Calculated properties

Crystal, Space group, System, Theory, Remark, Result
LuGa₂Al₂, "I4/mmm, No. 139", +1% (001) biaxial strain, CHGNet 0.3.0 (machine-learned potential), -, E(ε) − E(0) 0.658 meV per atom; mean in-plane stress (negative in compression) 0.558 GPa
Mg₂Zn₃O₅, "Imm2, No. 44", -4.5% (001) biaxial strain, rigid-ion Morse (force field), -, E(ε) − E(0) 14.05 meV per atom; mean in-plane stress (negative in compression) -4.656 GPa
wolframite-type magnesium tungstate, "P2/c, No. 13", -0.5% (001) biaxial strain, r2SCAN, -, E(ε) − E(0) 0.601 meV per atom; mean in-plane stress (negative in compression) -1.422 GPa
niobium diarsenide, "C2/m, No. 12", +1.2% (001) biaxial strain, r2SCAN, -, E(ε) − E(0) 4.350 meV per atom; mean in-plane stress (negative in compression) 3.306 GPa
TiZr₃SSe₇, "P3m1, No. 156", "under biaxial strain of +3.6% in the (0001) plane, other dimensions fixed", r2SCAN+D3(BJ), doubtful: two programs disagree under rVV10, E(ε) − E(0) 26.83 meV per atom
CsMg₄SbAs₂, "P4/mmm, No. 123", +1% (100) biaxial strain, PET-OMat-S (machine-learned potential), -, E(ε) − E(0) 0.930 meV per atom; mean in-plane stress (negative in compression) 0.509 GPa
InGa₄P₄Sb, "Imm2, No. 44", -1% (001) biaxial strain, PET-MAD-S 1.6+D3(BJ) (machine-learned potential), -, E(ε) − E(0) 1.498 meV per atom; mean in-plane stress (negative in compression) -1.102 GPa
Mg₂Ge₂Se₃Te₃, "Cm, No. 8", +2% (001) biaxial strain, r2SCAN+rVV10, doubtful: the cell's symmetry or starting geometry may have kept it from a lower structure, E(ε) − E(0) 3.938 meV per atom; mean in-plane stress (negative in compression) -0.513 GPa
WMoC, "Pca2₁, No. 29", uniaxial strain ε = +1.6% along [001], MACE-MPA-0 (machine-learned potential), -, "E(ε) − E(0) 3.160 meV per atom; σ (uniaxial, tension positive) 5.015 GPa"
B2 PdAl, "Pm3̄m, No. 221", +1.6% (001) biaxial strain, EAM (force field), -, E(ε) − E(0) -6.524 meV per atom; mean in-plane stress (negative in compression) -3.564 GPa
thortveitite-type indium germanate, "C2/m, No. 12", "under biaxial strain of -3.6% in the (100) plane, other dimensions fixed", vdW-DF-cx, -, E(ε) − E(0) 30.11 meV per atom; mean in-plane stress (negative in compression) -10.90 GPa
La2O3, Pnma, -1% biaxial strain in the (100) plane, PET-OMat-S+D3(BJ) (machine-learned potential), -, E(ε) − E(0) 1.843 meV per atom; mean in-plane stress (negative in compression) -1.950 GPa
CuAuInAlTe4, I-4, +0.8% biaxial strain in the (110) plane, r2SCAN+rVV10+SOC, -, E(ε) − E(0) 1.103 meV per atom; mean in-plane stress (negative in compression) 0.743 GPa
Sr₂Pd₂Al, "Fdd2, No. 43", +2% (001) biaxial strain, PET-OMat-S (machine-learned potential), -, E(ε) − E(0) 5.231 meV per atom; mean in-plane stress (negative in compression) 1.620 GPa
Hf3ZrO8, Amm2, "+3% biaxial strain in the (001) plane, other dimensions held", PBEsol, -, E(ε) − E(0) 35.78 meV per atom; mean in-plane stress (negative in compression) 16.33 GPa
SrMg₃PbN₄, "Cm, No. 8", uniaxial strain ε = +3% along [001], r2SCAN, -, "E(ε) − E(0) 4.322 meV per atom; σ (uniaxial, tension positive) 2.984 GPa"
molybdenum diarsenide, "C2/m, No. 12", +1.2% (001) biaxial strain, PET-OMAD-S (machine-learned potential), -, E(ε) − E(0) 3.524 meV per atom; mean in-plane stress (negative in compression) 2.803 GPa
Li₂ZnTi₃O₈, "P2₁3, No. 198", -1.6% (001) biaxial strain, PBEsol, -, E(ε) − E(0) 2.965 meV per atom; mean in-plane stress (negative in compression) -2.956 GPa
Ni₂In₃, "P3̄m1, No. 164", uniaxial strain ε = -1.2% along [0001], PBEsol, doubtful, E(ε) − E(0) 1.611 meV per atom
paraguanajuatite (bismuth selenide), -, uniaxial strain ε = -0.5% along [112̄0], PET-OMat-S+D3(BJ) (machine-learned potential), -, "E(ε) − E(0) 0.088 meV per atom; σ (uniaxial, tension positive) -0.225 GPa"
stannite Cu2ZnGeSe4, I-42m, +1% uniaxial strain along [110], GAM, -, "E(ε) − E(0) 0.410 meV per atom; σ (uniaxial, tension positive) 0.635 GPa"
Ga₂B₅N₆P, "R3m, No. 160", -1% (0001) biaxial strain, MACE-MPA-0 (machine-learned potential), -, E(ε) − E(0) 2.295 meV per atom; mean in-plane stress (negative in compression) -4.565 GPa
1T-platinum disulfide, -, "under biaxial strain of +3% in the (101̄0) plane, other dimensions fixed", GFN1-xTB (tight binding), -, E(ε) − E(0) -170.3 meV per atom; mean in-plane stress (negative in compression) 3.673 GPa
hexagonal Li3Sb, P63/mmc, +2.4% biaxial strain in the (0001) plane, PBEsol, -, E(ε) − E(0) 5.468 meV per atom; mean in-plane stress (negative in compression) 1.976 GPa
Cs₂InF₅, "P4/mmm, No. 123", -0.75% (001) biaxial strain, GAM, -, E(ε) − E(0) 0.453 meV per atom; mean in-plane stress (negative in compression) -0.237 GPa
K₂ScInO₄, "P6̄m2, No. 187", "under biaxial strain of +2% in the (0001) plane, other dimensions fixed", PBEsol, -, E(ε) − E(0) 8.709 meV per atom; mean in-plane stress (negative in compression) 5.093 GPa
NaSrSb, "P6₃/mmc, No. 194", uniaxial strain ε = +0.5% along [11̄00], rSCAN, -, "E(ε) − E(0) 0.019 meV per atom; σ (uniaxial, tension positive) 0.035 GPa"
Ni₃Sn₄, "C2/m, No. 12", uniaxial strain ε = -1.2% along [100], PBEsol, -, "E(ε) − E(0) 1.262 meV per atom; σ (uniaxial, tension positive) -1.894 GPa"
cubic barium disilicide, -, -1.5% (001) biaxial strain, r2SCAN, -, E(ε) − E(0) 3.847 meV per atom; mean in-plane stress (negative in compression) -1.588 GPa
B19 VPt, "Pmma, No. 51", uniaxial strain ε = +2.4% along [100], MACE-MPA-0 (machine-learned potential), -, "E(ε) − E(0) 7.616 meV per atom; σ (uniaxial, tension positive) 7.008 GPa"
LT-TiPtGe, -, uniaxial strain ε = +0.75% along [110], PET-MAD-S 1.6 (machine-learned potential), -, "E(ε) − E(0) 0.509 meV per atom; σ (uniaxial, tension positive) 1.330 GPa"
A15 Mo3Al, Pm-3n, +1.5% biaxial strain in the (111) plane, EAM (force field), -, E(ε) − E(0) 7.697 meV per atom; mean in-plane stress (negative in compression) 4.983 GPa